DFT results

Q: What does DFT (r2SCAN) give for tetragonal intermetallic ScMgAg (space group I4mm)?
A: The unscreened Drude plasma frequency ħω_p is 5.29 eV, the lowest bulk plasmon energy is 11.04 eV, the plasmonic quality factor −ε1/ε2 at 633 nm is 0.12, the solar absorptivity of the opaque material is 39 %, the light transmittance τv of a 10 nm layer is 36 % and the hyperbolic window width is 0.00 eV.

Task: estimate the DFT (r2SCAN) result for orthorhombic hafnium niobium carbide HfNb3C4 (space group Cmmm).
Answer: Hf 5d electron count per atom (filled states) 2.9, Nb 4d electron count per atom (filled states) 3.8, C 2p electron count per atom (filled states) 3.3 and band center ε_2p − EF of occupied C states -4.24 eV

Q: What does r2SCAN+U+rVV10 give for tetragonal rubidium barium chromium chloride RbBa2Cr2Cl11 (space group I4/mmm)?
A: The CBM effective mass is 2.30 m_e.

Task: estimate the DFT (r2SCAN) result for orthorhombic strontium lanthanum oxide Sr2La2O5 (space group Cmce).
Answer: modulus of rigidity 47.1 GPa, modulus of elasticity in tension 124 GPa, Poisson's ratio 0.31, density ρ 6.17 g/cc, B 109 GPa and A^U 1.3

Q: What does DFT (r2SCAN) give for trigonal cesium rubidium neptunium fluoride CsRbNpF6 (space group P-31c)?
A: The magnetic moment per atom is 0.00 μB/atom.

Task: estimate the DFT (r2SCAN) result for monoclinic Na2BrF8 (space group C2/m).
Answer: VB effective density of states at 300 K 1.9e+21 per cm³, spacing between the uppermost valence band and the next one of like spin 0.00 eV and E_VBM − E_VBM(opposite spin) 0.00 eV

Task: estimate the DFT (r2SCAN) result for tetragonal yttrium tin germanide Y8SnGe5 (space group I-4).
Answer: formation enthalpy -0.98 eV atom⁻¹

Q: What does DFT (r2SCAN) give for trigonal intermetallic Y2MgAg3 (space group P-3m1)?
A: The intensity reflection coefficient at 450 nm is 35 %, the intensity reflection coefficient at 550 nm is 51 %, the intensity reflection coefficient at 633 nm is 59 % and the intensity reflection coefficient at 650 nm is 60 %.

Q: What does DFT (r2SCAN) give for hexagonal samarium copper silicide SmCuSi (space group P63/mmc)?
A: The real relative permittivity (n² − k²) at 633 nm is -4.2 and the imaginary part of the dielectric function at 633 nm is 10.

Task: estimate the r2SCAN+rVV10 result for tetragonal Cs2TcOBr5 (space group I4mm).
Answer: ⟨V_Bader⟩(Cs) 37.1 Å^3, ⟨V_Bader⟩(Tc) 12.9 Å^3, ⟨V_Bader⟩(O) 19.6 Å^3 and ⟨V_Bader⟩(Br) 36.1 Å^3

Task: estimate the DFT (r2SCAN) result for rhombohedral AlTeS2 (space group R-3m).
Answer: mean atomic volume 21.6 Å^3/atom

Q: What does DFT (r2SCAN) give for tetragonal intermetallic MgAg2In (space group P4/mmm)?
A: The wavelength at the reflectance minimum is 720 nm and the minimum reflectance of the dip is 70 %.

Q: What does DFT (r2SCAN) give for hexagonal Zr4AuC2Sb (space group P-6m2)?
A: The CIE L* is 74, the CIELAB red-green coordinate a* is 4, the CIELAB b* is 5 and the C* is 7.

Task: estimate the hybrid DFT (HSE06) result for tetragonal lanthanum manganese rhodium arsenide La2MnRh4As3 (space group P-4m2).
Answer: calculated band gap 0.00 eV

Task: estimate the DFT (r2SCAN) result for tetragonal intermetallic ScHf2Ni3 (space group P4/mmm).
Answer: intraband plasma frequency 4.75 eV, square root of the mean-square Fermi velocity 4.62 ×10⁵ m/s, ρλ 10.7 ×10⁻¹⁶ Ω m², ωp,min 2.86 eV, maximum plasma energy ħω_p 5.45 eV and ρλ product along the best axis 8.28 ×10⁻¹⁶ Ω m²

Task: estimate the r2SCAN+rVV10 shifted to the HSE06 gap result for monoclinic cesium lithium cerium sulfide CsLiCeS3 (space group P21/m).
Answer: static refractive index n(0) 2.21, clamped-ion dielectric permittivity ε(∞) 4.88, n(589 nm) 2.44, long-wavelength birefringence 0.228, birefringence at 589 nm 0.378 and lowest photon energy with direct absorption coefficient α_dir ≥ 1 μm⁻¹ 2.45 eV

Task: estimate the DFT (r2SCAN) result for orthorhombic intermetallic AuSn (space group Pnma).
Answer: formation enthalpy -0.10 eV atom⁻¹
Measurements on AuSn (hexagonal, P63/mmc) find a formation enthalpy of -30.5 kJ/mol (298 K).

Q: What does r2SCAN+rVV10 give for Th2AmAs3 (space group Immm)?
A: The (ρλ)_max (worst transport axis) is 45.3 ×10⁻¹⁶ Ω m².

Task: estimate the DFT (r2SCAN) result for hexagonal intermetallic LuCd2 (space group P6/mmm).
Answer: CIE L* 77, CIELAB red-green coordinate a* 9, CIELAB b* 5 and C* 10

Q: What does DFT (r2SCAN) give for trigonal intermetallic Pt2In3 (space group P-3m1)?
A: The Pt 5d electron count per atom (filled states) is 9.1, the band center ε_5d − EF of occupied Pt states is -3.62 eV, the In 5s electron count per atom (filled states) is 1.0, the band center ε_5s − EF of occupied In states is -6.53 eV, the In 5p electron count per atom (filled states) is 2.0 and the band center ε_5p − EF of occupied In states is -4.06 eV.

Q: What does DFT (r2SCAN) give for TaCo2Ru (space group P4/mmm)?
A: The average interband ε₂ between 800 and 2500 nm is 36.

Q: What does DFT (r2SCAN) give for monoclinic sodium beryllium fluoroborate (NaBe2(BO3)F2) (space group C2)?
A: The energy separation between the two highest valence bands is 0.00 eV.

Task: estimate the DFT (r2SCAN) result for hexagonal intermetallic SrHg3 (space group P63/mmc).
Answer: calculated band gap 0.00 eV

Task: estimate the DFT (r2SCAN) result for tetragonal intermetallic TiAgAu2 (space group P4/mmm).
Answer: Ti 3d PDOS at EF (states/eV/Ti atom) 1.22, Ag 4d PDOS at EF (states/eV/Ag atom) 0.039 and Au 5d PDOS at EF (states/eV/Au atom) 0.11